{"compound": "indium monoantimonide", "system": "(110) facet, slab thickness = 13.7 Å", "expt.": "electron affinity = 4.59 eV (single crystal, (110) face, photoelectric threshold minus gap)", "method": "DFT-LDA", "conduction band minimum below the vacuum level [eV]": 4.18}
{"compound": "BN", "space_group": "P-6m2", "system": "sheet, 4 layers", "expt.": "BN (cubic, F-43m): electron affinity = -0.3 eV", "method": "r2SCAN+rVV10", "remark": "doubtful", "conduction band minimum below the vacuum level [eV]": 1.19}
{"compound": "ferroelectric lithium metaniobate", "space_group": "R3c", "system": "(112̄0) facet, slab thickness = 7.8 Å", "expt.": "LiNbO3 (R3c): electron affinity = 1.5 eV", "method": "WC", "conduction band minimum below the vacuum level [eV]": 4.19}
{"compound": "AlBN2", "space_group": "R3m", "system": "(11-20) surface, 4.3 Å film", "method": "PW91", "conduction band minimum below the vacuum level [eV]": 3.81}
{"compound": "tetragonal Mg1 O2 Pb1", "space_group": "P4/nmm", "system": "(100) facet, slab thickness = 8.0 Å", "method": "AM05", "remark": "doubtful: the run may have ended in a false, metastable or unconverged electronic or spin state", "conduction band minimum below the vacuum level [eV]": 3.16}
{"compound": "trigonal Ga1 In2 Sb3", "space_group": "P3m1", "system": "(112̄0) facet, slab thickness = 9.0 Å", "method": "PBE+D3(BJ)", "conduction band minimum below the vacuum level [eV]": 3.87}
{"compound": "orthorhombic ditantalum pentoxide", "space_group": "Cmmm", "system": "(010) facet, slab thickness = 6.6 Å", "expt.": "Ta2O5 (phase not stated): electron affinity = 3.3 eV", "method": "PBE0@PBE", "conduction band minimum below the vacuum level [eV]": 2.84}
{"compound": "rhombohedral C2 Sb1 V1", "space_group": "R3m", "system": "atomically thin sheet, 2-layer-thick film", "method": "PBE+D2", "remark": "doubtful", "conduction band minimum below the vacuum level [eV]": 5.45}
{"compound": "thortveitite-type Cd2As2O7", "space_group": "C2/m", "system": "(110) surface, 16.4 Å film", "method": "DFT (PBEsol)", "conduction band minimum below the vacuum level [eV]": 5.43}
{"compound": "zinc-blende tin monocarbide", "system": "(110) facet, hydrogen-terminated film, 5.3 Å thick", "method": "HSE06@PBE", "conduction band minimum below the vacuum level [eV]": 2.09}
{"compound": "monoclinic ordered InTe₀.₂₅Se₀.₅S₀.₂₅", "space_group": "Cm", "system": "atomically thin sheet, 2-layer-thick film", "method": "DFT (PBE)", "remark": "doubtful", "conduction band minimum below the vacuum level [eV]": 4.07}
{"compound": "monoclinic S5 Ta2", "space_group": "C2/m", "system": "atomically thin sheet, 2-layer-thick film", "method": "PBE+D3(BJ)", "conduction band minimum below the vacuum level [eV]": 5.71}
{"compound": "monoclinic C5 Pb2 Si3", "space_group": "C2", "system": "(100) facet, slab thickness = 15.0 Å", "method": "r2SCAN+rVV10", "conduction band minimum below the vacuum level [eV]": 3.12}
{"compound": "rhombohedral Bi1 Sb1 Te3", "space_group": "R3m", "system": "atomically thin sheet, layer count 1", "method": "optB86b-vdW", "conduction band minimum below the vacuum level [eV]": 4.38}
{"compound": "rhombohedral ordered In₀.₅Ga₀.₅Se", "space_group": "R3m", "system": "atomically thin sheet, layer count 1", "method": "HSE06@PBE", "remark": "doubtful", "conduction band minimum below the vacuum level [eV]": 4.10}
{"compound": "orthorhombic Cl2 O2 Ti1 Zn1", "space_group": "Pmm2", "system": "atomically thin sheet, layer count 1", "method": "LDA+U", "remark": "doubtful", "conduction band minimum below the vacuum level [eV]": 4.98}
{"compound": "rhombohedral C2 Si1 Zr1", "space_group": "R3m", "system": "(112̄0) facet, slab thickness = 8.2 Å", "method": "DFT-LDA", "conduction band minimum below the vacuum level [eV]": 3.27}
{"compound": "In2PSb", "space_group": "P3m1", "system": "(11-20) surface, 17.8 Å film", "method": "DFT (PBE)", "conduction band minimum below the vacuum level [eV]": 4.31}
{"compound": "indium monophosphide", "system": "thin film exposing the (110) face, with a thickness of about 8 Å", "method": "DFT (PBEsol)", "conduction band minimum below the vacuum level [eV]": 3.95}
{"compound": "rutile (titanium(IV) oxide)", "system": "(110) facet, slab thickness = 9.7 Å", "expt.": "TiO2 (rutile, P42/mnm): electron affinity = 3.9 eV (approximate)", "method": "DFT (PBE)", "conduction band minimum below the vacuum level [eV]": 5.91}
{"compound": "monoclinic ordered GeS₀.₅Se₀.₅", "space_group": "P2₁/m", "system": "atomically thin sheet, layer count 1", "method": "HSE06@PBE", "conduction band minimum below the vacuum level [eV]": 3.10}
{"compound": "rhombohedral ordered Cd₀.₅Zn₀.₅Te", "space_group": "R3m", "system": "(112̄0) facet, slab thickness = 4.5 Å", "method": "PBE0@PBE", "conduction band minimum below the vacuum level [eV]": 2.75}
{"compound": "orthorhombic ordered Al₀.₅Ga₀.₅P₀.₅As₀.₅", "space_group": "Pmc2₁", "system": "(010) facet, slab thickness = 20.4 Å", "method": "MS2", "conduction band minimum below the vacuum level [eV]": 4.09}
{"compound": "trigonal Ca1 Sb2 Zn2", "space_group": "P3̄m1", "system": "(112̄0) facet, slab thickness = 4.4 Å", "method": "DFT (PBEsol)", "conduction band minimum below the vacuum level [eV]": 3.36}
{"compound": "BiTeI", "space_group": "P3m1", "system": "sheet, 1 layer", "method": "PBE+D3(BJ)", "remark": "doubtful", "conduction band minimum below the vacuum level [eV]": 3.92}
{"compound": "gallium(III) antimonide", "system": "(110) facet, slab thickness = 8.8 Å", "expt.": "electron affinity = 4.06 eV (single crystal, (110) face, photoelectric threshold minus gap)", "method": "HSE03", "conduction band minimum below the vacuum level [eV]": 3.84}
{"compound": "rock-salt RbH", "space_group": "Fm-3m", "system": "(110) surface, 12.6 Å film", "method": "DFT (PBEsol)", "conduction band minimum below the vacuum level [eV]": 0.84}
{"compound": "elemental silicon", "system": "(001) facet, hydrogen-terminated film, 10.9 Å thick", "method": "DFT (PBE)", "conduction band minimum below the vacuum level [eV]": 3.82}
{"compound": "monoclinic S2 Se5 Sn7", "space_group": "C2/m", "system": "(110) facet, slab thickness = 8.1 Å", "method": "HSE06@PBE", "conduction band minimum below the vacuum level [eV]": 3.80}
{"compound": "monoclinic ordered In₀.₂₅Ga₀.₇₅As₀.₇₅Sb₀.₂₅", "space_group": "Cm", "system": "(010) facet, slab thickness = 8.3 Å", "method": "WC", "conduction band minimum below the vacuum level [eV]": 3.98}
{"compound": "monoclinic Ge1 N2 O1 Si1", "space_group": "Cc", "system": "(010) facet, slab thickness = 5.7 Å", "method": "DFT (PBE)", "conduction band minimum below the vacuum level [eV]": 4.38}
{"compound": "monoclinic Al5 As3 In1 P3", "space_group": "Cm", "system": "(010) facet, slab thickness = 17.9 Å", "method": "DFT (PBEsol)", "conduction band minimum below the vacuum level [eV]": 4.46}